Calculated properties

When Hf3NiSi4 in Pm, monoclinic (+2.25% biaxial strain in the (010) plane) is calculated with DFT (PBEsol), the density of states within about 0.2 eV of the Fermi level is 0.515 states/eV per atom, the energy relative to the unstrained cell is 9.084 meV/atom and the mean in-plane stress, positive in tension is 3.667 GPa.

When MoNb2CN2 in P-6m2, hexagonal is calculated with DFT (PBEsol), the density of states within about 0.2 eV of the Fermi level is 0.311 states/eV per atom, the Drude plasma energy (mean over directions) is 2.964 eV, the Drude plasma energy (in the basal plane) is 3.513 eV, the resistivity times mean free path, ρλ (mean over directions) is 19.71 10⁻¹⁶ Ω m², the resistivity times mean free path, ρλ (in the basal plane) is 13.98 10⁻¹⁶ Ω m² and the resistivity times mean free path, ρλ (along c) is 109.6 10⁻¹⁶ Ω m².